[r2SCAN] Mn2NiPt9 [#123]: Mn 3d PDOS at EF (states/eV/Mn atom) = 0.23, Ni 3d PDOS at EF (states/eV/Ni atom) = 1.73, Pt 5d PDOS at EF (states/eV/Pt atom) = 0.83
[r2SCAN+rVV10] Sc6Bi2Sb3Te [#12]: Te 5p PDOS at EF (states/eV/Te atom) = 0.051
[r2SCAN] Nd2MgCu2 [#127]: Nd 5d PDOS at EF (states/eV/Nd atom) = 1.51, Cu 3d PDOS at EF (states/eV/Cu atom) = 0.081
[r2SCAN] YTi2In4 [#139]: Y 4d PDOS at EF (states/eV/Y atom) = 0.54, Ti 3d PDOS at EF (states/eV/Ti atom) = 1.10, In 5s PDOS at EF (states/eV/In atom) = 0.020, In 5p PDOS at EF (states/eV/In atom) = 0.20